Relaxed structures from a DFT study of these cases:
- a C dangling bond (backed by three Si) with As in place of the C near the interface of SiO2 on the polar faces of 4H-SiC
- a C dangling bond (backed by three Si) near the interface of SiO2 on the polar faces of 4H-SiC

They can include metastable forms and reference structures, such as a clean host or a free molecule. Learned potentials proposed many of the starting structures, and made any amorphous part.

A periodic cell (AsC90H7O63Si120, charge +4), relaxed in r2SCAN:
281
Lattice="11.0972 0 0 -0.4268 11.089 0 -0.8096 0.6209 25.9901" pbc="T T T"
As 0.202 8.221 0.072
C 4.059 4.64 0.48
C 4.935 1.647 0.628
C 0.984 5.26 0.647
C 3.217 7.624 0.582
C 10.854 0.132 0.736
C 7.961 1.048 0.702
C 1.885 2.399 0.734
C 6.17 6.859 0.672
C 8.26 9.032 0.676
C 2.352 10.616 0.729
C 9.994 3.054 0.758
C 7.01 3.877 0.758
C 9.149 6.001 0.771
C 5.299 9.826 0.763
Si 2.768 5.873 1.145
Si 3.626 2.914 1.216
Si 6.571 2.18 1.341
Si 5.725 5.135 1.276
Si 7.833 7.334 1.347
Si 4.902 8.096 1.317
Si 2.02 8.889 1.324
Si 7.007 10.349 1.26
Si 1.462 0.681 1.369
Si 0.574 3.554 1.381
Si 8.691 4.285 1.392
Si 9.89 9.585 1.399
Si 4.046 11.082 1.351
Si 9.612 1.386 1.492
Si 10.801 6.5 1.462
C 3.616 2.904 3.147
C 2.743 5.849 3.098
C 1.467 0.678 3.244
C 6.593 2.15 3.225
C 0.61 3.615 3.246
C 5.724 5.114 3.178
C 7.876 7.319 3.219
C 4.88 8.075 3.199
C 1.905 8.814 3.199
C 10 9.524 3.248
C 7.034 10.316 3.176
C 4.036 11.043 3.229
C 9.598 1.393 3.321
C 8.725 4.354 3.256
C -0.23 6.571 3.28
Si 3.184 1.188 3.849
Si 5.302 3.392 3.834
Si 2.338 4.132 3.807
Si 4.444 6.344 3.81
Si 1.501 7.08 3.829
Si 6.585 8.577 3.831
Si 6.164 0.435 3.861
Si 0.206 1.899 3.918
Si 8.286 2.634 3.894
Si 10.43 4.834 3.895
Si 7.425 5.595 3.851
Si 9.568 7.81 3.887
Si 3.614 9.317 3.857
Si 0.624 10.04 3.867
Si 8.713 10.764 3.902
C 6.168 0.418 5.749
C 5.309 3.382 5.734
C 2.337 4.128 5.722
C 7.437 5.598 5.739
C 4.449 6.345 5.714
C 1.489 7.078 5.726
C 6.588 8.568 5.726
C 3.605 9.306 5.747
C 3.181 1.175 5.75
C 0.197 1.901 5.789
C 8.292 2.633 5.769
C 10.437 4.851 5.766
C 9.582 7.811 5.761
C 0.62 10.033 5.759
C 8.722 10.758 5.776
Si 1.481 0.671 6.399
Si 9.577 1.401 6.389
Si 6.581 2.139 6.378
Si 3.609 2.894 6.381
Si 0.637 3.631 6.381
Si 8.721 4.363 6.372
Si 5.724 5.112 6.355
Si 2.759 5.846 6.372
Si -0.217 6.582 6.366
Si 7.861 7.329 6.36
Si 4.881 8.067 6.364
Si 1.906 8.8 6.381
Si 10.012 9.535 6.395
Si 7.012 10.279 6.395
Si 4.034 11.028 6.387
C 5.722 5.114 8.24
C -0.214 6.585 8.243
C 7.859 7.336 8.234
C 1.476 0.672 8.289
C 9.574 1.395 8.264
C 6.577 2.128 8.261
C 3.609 2.888 8.282
C 0.641 3.631 8.264
C 8.726 4.361 8.251
C 2.756 5.845 8.273
C 4.884 8.066 8.259
C 1.905 8.799 8.272
C 10.01 9.539 8.279
C 7.012 10.282 8.285
C 4.032 11.023 8.284
Si 6.987 3.857 8.84
Si 9.163 6.118 8.828
Si 7.872 0.916 8.924
Si 4.881 1.65 8.944
Si 1.911 2.4 8.931
Si 10.035 3.11 8.861
Si 4.031 4.608 8.92
Si 1.055 5.349 8.917
Si 6.163 6.832 8.889
Si 3.189 7.566 8.918
Si 0.2 8.302 8.904
Si 8.298 9.046 8.907
Si 5.308 9.782 8.925
Si 2.332 10.522 8.917
Si -0.661 11.266 8.916
C 10.05 3.093 10.733
C 6.976 3.85 10.692
C 9.158 6.125 10.678
C 7.875 0.924 10.833
C 1.904 2.413 10.835
C 4.033 4.612 10.827
C 1.05 5.346 10.826
C 6.162 6.833 10.785
C 3.19 7.57 10.824
C 0.19 8.297 10.794
C 8.292 9.047 10.8
C 5.306 9.785 10.828
C 2.323 10.525 10.805
C -0.672 11.278 10.806
C 4.875 1.652 10.872
Si 8.706 4.376 11.115
Si 1.464 0.683 11.429
Si 5.757 5.103 11.405
Si -0.267 6.568 11.419
Si 7.869 7.31 11.405
Si 1.887 8.806 11.439
Si 10.003 9.549 11.418
Si 9.576 1.428 11.487
Si 6.597 2.169 11.475
Si 3.594 2.91 11.525
Si 0.598 3.631 11.486
Si 2.756 5.852 11.478
Si 4.893 8.067 11.484
Si 7.011 10.285 11.461
Si 4.013 11.003 11.499
C 8.764 4.308 12.84
C 1.48 0.673 13.277
C 5.828 5.069 13.277
C -0.283 6.526 13.314
C 7.908 7.256 13.292
C 1.879 8.79 13.305
C 10.019 9.55 13.28
C 7.024 10.27 13.341
C 6.622 2.168 13.399
C 0.572 3.62 13.422
C 2.789 5.855 13.376
C 4.925 8.047 13.414
C 4.02 10.97 13.409
C 9.588 1.44 13.45
C 3.587 2.918 13.476
Si 7.631 5.439 13.834
Si 8.348 2.874 13.925
Si 10.196 4.795 13.89
Si 1.416 7.075 13.936
Si 9.593 7.815 13.885
Si 0.613 10.047 13.921
Si 6.162 0.422 14.002
Si 3.162 1.147 13.997
Si 0.227 1.874 14.035
Si 5.346 3.412 14.003
Si 4.553 6.298 13.96
Si 6.658 8.526 14
Si 8.724 10.771 13.974
Si 2.242 4.199 14.085
Si 3.55 9.213 14.072
C 8.705 4.417 15.167
H 1.248 7.15 15.379
O 9.535 7.942 15.505
O 6.045 0.41 15.601
O 2.959 1.019 15.615
O 5.525 3.628 15.617
O 4.808 6.154 15.57
O 6.992 8.55 15.616
O 0.666 10.217 15.553
O 8.732 10.507 15.592
O 0.443 1.666 15.675
O 1.966 4.485 15.679
O 3.32 8.92 15.666
Si 8.485 8.999 16.183
Si 1.534 0.544 16.265
H 8.676 4.464 16.253
Si 5.184 4.909 16.566
Si 2.381 5.122 17.135
O 2.432 6.737 17.102
Si 3.078 8.229 17.148
Si 6.229 0.72 17.176
H 10.441 1.808 17.178
O 7.46 1.757 17.296
O 3.862 4.548 17.411
O 6.268 5.28 17.687
O 8.754 8.942 17.741
O 4.892 1.425 17.765
O 4.549 8.154 17.79
O 6.096 10.37 17.869
O 1.221 11.503 17.853
O 10.013 1.501 17.986
O 2.088 9.105 18.072
O 1.48 4.554 18.345
Si 8.597 2.135 18.39
O 8.714 3.757 18.502
O 8.945 6.456 18.7
Si 5.581 9.04 18.655
Si 8.388 7.955 18.973
Si 1.465 10.311 18.961
O 6.776 8.04 19.074
Si 4.554 2.193 19.161
O 2.986 2.566 19.262
Si 5.882 5.022 19.292
O 5.482 3.466 19.418
Si 8.701 5.051 19.485
O 0.04 9.995 19.636
Si 1.873 3.654 19.656
O 8.125 1.432 19.772
H 4.83 5.916 19.764
O 4.834 9.538 19.982
O 0.523 2.947 20.206
O 7.236 5.202 20.159
O 2.479 10.649 20.194
O 4.955 1.144 20.317
O 9.053 8.542 20.31
O 9.804 4.835 20.64
Si 4.035 10.743 20.673
Si 10.084 9.676 20.814
O 2.436 4.597 20.882
Si 8.652 1.14 21.263
Si -0.527 3.563 21.288
O 9.235 10.96 21.311
O 9.503 2.445 21.733
O 1.04 6.656 21.711
Si 1.636 5.207 22.15
O -0.203 9.035 22.076
O 7.342 0.897 22.215
O 4.487 10.637 22.232
O 0.389 4.194 22.503
Si 0.228 7.631 22.705
Si 5.599 11.501 23.035
O 9.982 6.82 23.202
O 2.514 5.473 23.498
O 5.225 1.556 23.825
O 1.242 7.866 23.969
O 8.808 4.458 24.06
O 4.185 3.721 24.232
O 4.003 8.256 24.24
O 2.623 1.634 24.346
O 9.757 2.067 24.31
O 5.079 6.015 24.287
O 6.742 8.232 24.278
O 2.377 10.14 24.314
O 8.672 10.444 24.291
O 6.112 10.633 24.305
O 0.003 11.303 24.303
Si 9.569 5.864 24.407
Si 3.687 5.184 24.561
Si 4.093 2.219 24.716
Si 2.487 8.579 24.692
Si 5.352 7.529 24.777
Si 7.307 9.696 24.787
Si 9.628 11.659 24.835
Si 1.508 11.363 24.855
Si 8.768 3.132 25.009
O 7.422 2.141 25.317
O -0.116 5.681 25.277
O 8.506 6.676 25.358
H 0.987 3.036 25.629
H 6.238 4.484 25.653
H 4.467 10.461 25.66

A periodic cell (AsC90H7O63Si120), relaxed in r2SCAN:
281
Lattice="11.0972 0 0 -0.4268 11.089 0 -0.8096 0.6209 25.9901" pbc="T T T"
As 0.173 8.249 0.124
C 4.067 4.64 0.498
C 4.942 1.647 0.644
C 3.235 7.614 0.616
C 7.954 1.056 0.74
C 0.994 5.251 0.739
C 6.183 6.866 0.694
C 8.226 9.059 0.699
C 10.836 0.169 0.765
C 1.892 2.372 0.755
C 10.001 3.076 0.784
C 7.024 3.891 0.781
C 9.148 6.034 0.825
C 5.29 9.83 0.79
C 2.345 10.6 0.755
Si 3.629 2.903 1.226
Si 2.766 5.852 1.168
Si 5.742 5.138 1.288
Si 4.911 8.085 1.33
Si 2.011 8.85 1.322
Si 7.007 10.344 1.277
Si 1.461 0.666 1.38
Si 6.591 2.185 1.352
Si 0.61 3.553 1.384
Si 8.716 4.309 1.409
Si -0.247 6.47 1.446
Si 7.86 7.332 1.352
Si 9.904 9.579 1.365
Si 4.042 11.07 1.365
Si 9.621 1.398 1.497
C 2.754 5.846 3.123
C 6.592 2.157 3.24
C 3.62 2.903 3.159
C 5.729 5.118 3.193
C 7.877 7.327 3.234
C 4.886 8.076 3.216
C 1.911 8.808 3.213
C 9.998 9.528 3.245
C 7.03 10.321 3.197
C 4.036 11.045 3.244
C 1.468 0.673 3.259
C 9.598 1.398 3.333
C 0.618 3.607 3.263
C 8.73 4.355 3.277
C -0.224 6.571 3.288
Si 5.308 3.393 3.843
Si 2.341 4.128 3.819
Si 4.451 6.346 3.823
Si 1.5 7.075 3.837
Si 6.594 8.578 3.84
Si 6.169 0.437 3.869
Si 3.185 1.184 3.857
Si 0.208 1.896 3.924
Si 8.293 2.635 3.902
Si 10.442 4.838 3.899
Si 7.437 5.6 3.858
Si 9.581 7.81 3.88
Si 3.614 9.312 3.862
Si 0.621 10.029 3.865
Si 8.723 10.76 3.898
C 5.312 3.385 5.746
C 2.343 4.128 5.733
C 7.441 5.6 5.749
C 4.454 6.347 5.729
C 1.493 7.077 5.738
C 6.591 8.57 5.74
C 6.169 0.421 5.76
C 3.183 1.177 5.761
C 0.2 1.899 5.797
C 8.295 2.634 5.78
C 10.443 4.851 5.775
C 9.586 7.811 5.765
C 3.608 9.307 5.758
C 0.622 10.03 5.764
C 8.725 10.758 5.78
Si 1.481 0.669 6.403
Si 9.578 1.398 6.393
Si 6.584 2.142 6.386
Si 3.612 2.896 6.389
Si 0.641 3.63 6.386
Si 8.726 4.364 6.379
Si 5.729 5.115 6.365
Si 2.762 5.848 6.381
Si -0.215 6.582 6.371
Si 7.866 7.332 6.366
Si 4.885 8.07 6.373
Si 1.907 8.8 6.386
Si 10.012 9.534 6.398
Si 7.015 10.282 6.4
Si 4.036 11.03 6.393
C 5.726 5.115 8.249
C -0.212 6.586 8.249
C 7.864 7.336 8.242
C 1.479 0.672 8.294
C 9.577 1.394 8.265
C 6.58 2.131 8.268
C 3.613 2.889 8.289
C 0.644 3.631 8.264
C 8.73 4.361 8.256
C 2.759 5.846 8.281
C 4.887 8.068 8.269
C 1.907 8.8 8.279
C 10.012 9.539 8.284
C 7.015 10.284 8.292
C 4.034 11.024 8.291
Si 6.992 3.862 8.847
Si 9.163 6.118 8.835
Si 7.874 0.921 8.924
Si 4.882 1.655 8.946
Si 1.91 2.404 8.93
Si 10.039 3.11 8.859
Si 4.033 4.612 8.924
Si 1.053 5.35 8.916
Si 6.165 6.835 8.895
Si 3.188 7.569 8.921
Si 0.198 8.304 8.906
Si 8.297 9.05 8.91
Si 5.309 9.787 8.928
Si 2.331 10.525 8.921
Si -0.664 11.269 8.915
C 10.05 3.097 10.721
C 6.984 3.851 10.698
C 9.162 6.122 10.684
C 7.877 0.925 10.835
C 1.907 2.411 10.837
C 4.037 4.612 10.832
C 1.051 5.346 10.827
C 6.166 6.832 10.794
C 3.192 7.57 10.828
C 0.193 8.298 10.798
C 8.296 9.047 10.806
C 5.309 9.786 10.833
C 2.326 10.526 10.81
C -0.669 11.276 10.807
C 4.879 1.653 10.876
Si 8.731 4.357 11.117
Si 1.471 0.677 11.42
Si 5.77 5.095 11.402
Si -0.258 6.564 11.409
Si 7.881 7.301 11.401
Si 1.896 8.801 11.429
Si 10.013 9.545 11.409
Si 9.586 1.427 11.465
Si 6.605 2.166 11.463
Si 3.6 2.903 11.51
Si 0.603 3.624 11.466
Si 2.763 5.846 11.465
Si 4.901 8.062 11.474
Si 7.02 10.281 11.452
Si 4.02 11 11.489
C 8.737 4.339 12.841
C 1.475 0.678 13.277
C 5.814 5.081 13.284
C -0.286 6.535 13.312
C 7.9 7.272 13.299
C 1.877 8.797 13.305
C 10.015 9.559 13.279
C 7.02 10.279 13.341
C 9.583 1.452 13.445
C 6.618 2.176 13.397
C 0.563 3.626 13.42
C 2.781 5.86 13.372
C 4.918 8.055 13.418
C 4.018 10.98 13.411
C 3.581 2.921 13.473
Si 7.635 5.439 13.816
Si 8.354 2.88 13.899
Si 10.194 4.794 13.868
Si 4.552 6.299 13.938
Si 1.419 7.074 13.911
Si 9.595 7.816 13.865
Si 0.617 10.045 13.899
Si 8.728 10.777 13.949
Si 6.167 0.426 13.976
Si 3.162 1.147 13.975
Si 0.224 1.874 14.006
Si 5.346 3.412 13.977
Si 6.661 8.527 13.98
Si 3.555 9.216 14.045
Si 2.245 4.195 14.054
C 8.718 4.408 15.167
H 1.259 7.149 15.358
O 9.537 7.946 15.497
O 0.669 10.212 15.546
O 6.052 0.42 15.592
O 2.956 1.026 15.607
O 5.508 3.622 15.61
O 4.786 6.162 15.569
O 6.986 8.562 15.614
O 8.732 10.517 15.582
O 0.429 1.661 15.667
O 1.988 4.478 15.67
O 3.327 8.937 15.663
Si 1.529 0.545 16.235
Si 8.484 9.005 16.152
H 8.698 4.449 16.253
Si 5.18 4.911 16.537
H 10.394 1.749 17.097
Si 2.391 5.125 17.11
O 2.437 6.741 17.108
Si 3.078 8.236 17.122
Si 6.216 0.735 17.153
O 7.441 1.773 17.317
O 3.872 4.561 17.422
O 4.877 1.442 17.747
O 6.268 5.278 17.669
O 8.752 8.946 17.721
O 4.54 8.167 17.796
O 1.215 11.499 17.835
O 6.076 10.394 17.876
O 10.008 1.516 17.954
O 2.087 9.099 18.069
O 1.487 4.567 18.331
Si 8.598 2.135 18.389
O 8.711 3.757 18.528
Si 5.575 9.056 18.648
O 8.94 6.46 18.707
Si 1.467 10.315 18.943
Si 8.389 7.969 18.954
Si 4.544 2.203 19.143
O 6.776 8.058 19.064
O 2.978 2.579 19.266
Si 5.872 5.029 19.264
O 5.473 3.474 19.415
Si 8.691 5.057 19.497
Si 1.868 3.679 19.649
O 0.053 9.998 19.646
H 4.823 5.926 19.739
O 8.15 1.421 19.773
O 4.84 9.544 19.988
O 7.217 5.215 20.148
O 0.511 2.975 20.189
O 2.489 10.661 20.172
O 4.958 1.152 20.291
O 9.057 8.553 20.291
O 9.786 4.843 20.659
Si 4.041 10.757 20.671
Si -1.002 9.667 20.826
O 2.431 4.617 20.874
Si 8.659 1.133 21.275
Si -0.528 3.573 21.299
O 9.245 10.955 21.311
O 9.513 2.44 21.726
O 1.022 6.65 21.726
O -0.205 9.013 22.079
O 7.335 0.896 22.199
Si 1.644 5.214 22.167
O 4.485 10.665 22.226
O 0.409 4.18 22.497
Si 0.223 7.617 22.753
Si 5.597 11.519 23.055
O 9.98 6.815 23.237
O 2.537 5.476 23.492
O 5.224 1.595 23.803
O 1.269 7.855 23.971
O 8.838 4.463 24.067
O 4.158 3.721 24.241
O 9.77 2.088 24.321
O 5.075 6.024 24.3
O 3.999 8.258 24.263
O 6.718 8.269 24.277
O 2.353 10.126 24.331
O 8.637 10.499 24.301
O 6.094 10.651 24.311
O -0.004 11.328 24.322
O 2.641 1.605 24.359
Si 9.576 5.878 24.483
Si 3.688 5.189 24.6
Si 4.095 2.22 24.746
Si 2.487 8.572 24.746
Si 5.356 7.538 24.814
Si 7.294 9.721 24.829
Si 1.497 11.352 24.898
Si 9.622 11.682 24.883
Si 8.783 3.151 25.043
O 7.44 2.153 25.328
O -0.105 5.676 25.301
O 8.448 6.649 25.368
H 0.992 3.008 25.651
H 6.258 4.501 25.677
H 4.457 10.463 25.687

A periodic cell (AsC90H7O63Si120, charge +2), relaxed in r2SCAN:
281
Lattice="11.0972 0 0 -0.4268 11.089 0 -0.8096 0.6209 25.9901" pbc="T T T"
As 0.185 8.244 0.1
C 4.064 4.645 0.49
C 4.94 1.651 0.637
C 3.227 7.623 0.6
C 7.959 1.058 0.721
C 1.89 2.389 0.746
C 0.987 5.26 0.698
C 6.177 6.867 0.684
C 8.242 9.052 0.688
C 2.35 10.612 0.743
C 10.845 0.158 0.752
C 9.999 3.071 0.774
C 7.019 3.889 0.771
C 9.148 6.024 0.8
C 5.295 9.833 0.777
Si 3.629 2.914 1.221
Si 2.766 5.866 1.157
Si 6.582 2.188 1.346
Si 5.734 5.141 1.282
Si 7.848 7.337 1.349
Si 4.906 8.095 1.324
Si 2.016 8.873 1.323
Si 7.008 10.351 1.268
Si 1.462 0.678 1.375
Si 0.594 3.559 1.382
Si 8.705 4.303 1.402
Si 9.9 9.587 1.381
Si 4.045 11.081 1.358
Si 9.618 1.398 1.495
Si -0.267 6.486 1.452
C 2.751 5.851 3.112
C 6.595 2.157 3.233
C 3.62 2.907 3.154
C 5.728 5.119 3.186
C 7.878 7.326 3.226
C 4.884 8.079 3.208
C 1.91 8.815 3.207
C 10.001 9.53 3.246
C 7.034 10.323 3.187
C 4.038 11.047 3.237
C 1.47 0.679 3.252
C 9.6 1.399 3.328
C 0.617 3.614 3.256
C 8.73 4.358 3.267
C -0.224 6.574 3.283
Si 5.306 3.397 3.84
Si 2.341 4.134 3.815
Si 4.449 6.349 3.818
Si 1.502 7.081 3.835
Si 6.591 8.582 3.837
Si 6.167 0.44 3.867
Si 3.186 1.19 3.855
Si 0.209 1.902 3.923
Si 8.291 2.639 3.9
Si 10.438 4.84 3.898
Si 7.432 5.602 3.856
Si 9.576 7.814 3.884
Si 3.615 9.319 3.861
Si 0.624 10.039 3.868
Si 8.719 10.767 3.902
C 5.314 3.386 5.74
C 2.343 4.131 5.728
C 7.442 5.603 5.745
C 4.454 6.349 5.722
C 1.494 7.081 5.733
C 6.592 8.572 5.733
C 6.171 0.423 5.755
C 3.185 1.179 5.756
C 0.201 1.903 5.794
C 8.296 2.636 5.775
C 10.443 4.854 5.771
C 9.587 7.814 5.762
C 3.609 9.31 5.753
C 0.624 10.034 5.762
C 8.726 10.761 5.778
Si 1.485 0.673 6.404
Si 9.581 1.402 6.394
Si 6.585 2.143 6.385
Si 3.614 2.898 6.388
Si 0.642 3.633 6.386
Si 8.727 4.367 6.379
Si 5.73 5.116 6.364
Si 2.764 5.85 6.38
Si -0.212 6.585 6.371
Si 7.867 7.333 6.366
Si 4.886 8.071 6.372
Si 1.91 8.802 6.387
Si 10.015 9.537 6.4
Si 7.017 10.283 6.402
Si 4.038 11.031 6.394
C 5.727 5.118 8.245
C -0.21 6.589 8.246
C 7.864 7.339 8.239
C 1.48 0.676 8.292
C 9.578 1.397 8.264
C 6.581 2.132 8.265
C 3.614 2.892 8.286
C 0.645 3.635 8.263
C 8.731 4.364 8.253
C 2.76 5.849 8.277
C 4.888 8.07 8.265
C 1.908 8.803 8.277
C 10.013 9.542 8.282
C 7.016 10.286 8.29
C 4.036 11.027 8.288
Si 6.993 3.863 8.848
Si 9.166 6.12 8.836
Si 7.876 0.922 8.929
Si 1.913 2.405 8.934
Si 10.041 3.112 8.864
Si 4.035 4.614 8.926
Si 1.057 5.352 8.92
Si 6.167 6.836 8.897
Si 3.192 7.57 8.923
Si 0.202 8.306 8.91
Si 8.3 9.051 8.913
Si 5.311 9.788 8.931
Si 2.334 10.526 8.923
Si -0.66 11.271 8.919
Si 4.884 1.656 8.95
C 10.053 3.098 10.726
C 6.983 3.853 10.697
C 9.163 6.126 10.682
C 7.879 0.927 10.835
C 1.908 2.415 10.836
C 4.038 4.615 10.83
C 1.053 5.349 10.827
C 6.167 6.835 10.791
C 3.194 7.573 10.827
C 0.194 8.301 10.797
C 8.297 9.05 10.804
C 5.31 9.789 10.832
C 2.327 10.529 10.808
C -0.668 11.28 10.807
C 4.88 1.656 10.875
Si 8.724 4.367 11.12
Si 1.471 0.683 11.428
Si 5.767 5.101 11.408
Si -0.259 6.568 11.418
Si 7.879 7.307 11.408
Si 1.895 8.807 11.437
Si 10.011 9.55 11.417
Si 9.584 1.431 11.479
Si 6.603 2.171 11.472
Si 3.599 2.909 11.52
Si 0.603 3.63 11.478
Si 2.762 5.852 11.474
Si 4.9 8.068 11.483
Si 7.019 10.286 11.46
Si 4.019 11.005 11.497
C 8.748 4.333 12.843
C 1.48 0.679 13.278
C 5.821 5.08 13.283
C -0.283 6.535 13.315
C 7.905 7.269 13.299
C 1.88 8.798 13.306
C 10.019 9.559 13.281
C 7.024 10.279 13.343
C 9.587 1.451 13.448
C 6.622 2.177 13.4
C 0.569 3.627 13.421
C 2.787 5.861 13.374
C 4.923 8.055 13.418
C 4.02 10.98 13.411
C 3.586 2.923 13.475
Si 7.636 5.441 13.825
Si 8.354 2.881 13.912
Si 10.196 4.797 13.879
Si 4.555 6.301 13.95
Si 1.421 7.078 13.923
Si 9.596 7.819 13.876
Si 0.618 10.05 13.91
Si 6.167 0.428 13.989
Si 3.164 1.15 13.985
Si 0.228 1.877 14.019
Si 5.348 3.416 13.989
Si 6.663 8.529 13.991
Si 8.729 10.778 13.961
Si 2.246 4.2 14.068
Si 3.556 9.217 14.058
C 8.716 4.414 15.17
H 1.257 7.153 15.368
O 9.539 7.949 15.502
O 0.671 10.218 15.55
O 6.05 0.42 15.596
O 2.959 1.027 15.611
O 5.516 3.628 15.614
O 4.797 6.162 15.571
O 6.991 8.562 15.616
O 8.735 10.517 15.587
O 0.437 1.667 15.67
O 1.981 4.484 15.674
O 3.326 8.933 15.665
Si 1.533 0.549 16.249
Si 8.487 9.007 16.167
H 8.693 4.456 16.256
Si 5.183 4.913 16.551
H 10.412 1.771 17.13
Si 2.388 5.127 17.121
O 2.437 6.743 17.105
Si 3.08 8.237 17.134
Si 6.223 0.732 17.164
O 7.45 1.77 17.308
O 3.869 4.559 17.418
O 6.269 5.282 17.678
O 8.755 8.949 17.73
O 4.885 1.438 17.756
O 4.546 8.165 17.794
O 1.22 11.505 17.843
O 6.087 10.387 17.873
O 10.011 1.511 17.969
O 2.089 9.105 18.071
O 1.485 4.565 18.337
Si 8.599 2.139 18.389
O 8.715 3.76 18.518
O 8.944 6.463 18.704
Si 5.579 9.053 18.652
Si 8.39 7.967 18.963
Si 1.468 10.317 18.95
O 6.778 8.054 19.07
Si 4.55 2.203 19.152
O 2.983 2.576 19.266
Si 5.878 5.03 19.277
O 5.479 3.474 19.418
Si 8.697 5.059 19.492
O 0.049 10.001 19.641
Si 1.871 3.671 19.651
O 8.14 1.43 19.773
H 4.827 5.925 19.751
O 4.84 9.545 19.986
O 0.517 2.967 20.197
O 7.227 5.214 20.154
O 2.486 10.659 20.182
O 4.958 1.153 20.305
O 9.057 8.552 20.301
O 9.795 4.845 20.652
Si 4.039 10.754 20.671
Si 10.091 9.676 20.819
O 2.434 4.611 20.878
Si 8.657 1.141 21.269
Si -0.527 3.573 21.293
O 9.242 10.962 21.313
O 9.51 2.447 21.731
O 1.032 6.657 21.72
O -0.203 9.029 22.078
O 7.341 0.9 22.208
Si 1.64 5.215 22.157
O 4.486 10.656 22.229
O 0.4 4.191 22.501
Si 0.226 7.629 22.729
Si 5.599 11.515 23.044
O 9.982 6.823 23.222
O 2.527 5.479 23.494
O 5.227 1.581 23.814
O 1.255 7.865 23.971
O 8.824 4.467 24.067
O 4.173 3.726 24.239
O 9.767 2.085 24.317
O 5.078 6.024 24.295
O 4.001 8.261 24.253
O 6.731 8.256 24.279
O 2.366 10.137 24.325
O 8.654 10.479 24.297
O 6.102 10.647 24.309
O 0 11.321 24.314
O 2.633 1.624 24.354
Si 9.576 5.877 24.448
Si 3.688 5.192 24.579
Si 4.095 2.224 24.731
Si 2.487 8.579 24.719
Si 5.355 7.538 24.796
Si 7.3 9.715 24.808
Si 1.504 11.362 24.877
Si 9.626 11.677 24.86
Si 8.778 3.148 25.027
O 7.434 2.151 25.324
O -0.109 5.681 25.292
O 8.476 6.667 25.364
H 0.991 3.026 25.641
H 6.25 4.498 25.666
H 4.464 10.466 25.674
